Calculated properties

1. In$_{3}$Ga$_{3}$P$_{2}$As$_{2}$Sb$_{2}$ (space group #31), superlattice period 2 + 2: r²SCAN+D3(BJ) (remark: doubtful: it includes the strain energy of another functional's geometry) formation energy -0.29 eV per atom
2. Bi2Se2Te, sheet: LDA ionization energy 6.11 eV
3. InSe (indium(II) selenide), free-standing 2D crystal, bilayer, parallel stacking, Se over Se: HSE06 electron affinity 4.23 eV
4. ScVAlAs (space group Pm): PBEsol formation energy -0.42 eV per atom
5. ordered Hf$_{1.5}$Zr$_{1.5}$CN (space group #6), superlattice period 1 + 1: LDA density 10.16 g/cm³, mean distance to the nearest neighbour 2.231 Å, lattice constant a 5.612 Å, lattice constant b 3.235 Å, lattice constant c 7.982 Å, β of the conventional cell 103.9 °
6. ordered YTa$_{0.5}$Nb$_{0.5}$O$_{4}$ (space group #1), superlattice period 2 + 2: PW91 electron effective mass 2.03 electron masses
7. InGaSbBi (space group #160), superlattice period 1 + 1: PBEsol density 6.450 g/cm³, mean distance to the nearest neighbour 2.754 Å, lattice constant a 4.528 Å, lattice constant c 22.41 Å, mean distance from In to its 4 nearest neighbours 2.843 Å, mean distance from Ga to its 4 nearest neighbours 2.730 Å
8. TaS$_{2}$ (tantalum disulphide), free-standing 2D crystal, bilayer, parallel stacking, S over Ta: r²SCAN+rVV10 density of states within about 0.2 eV of the Fermi level 0.503 states/eV per atom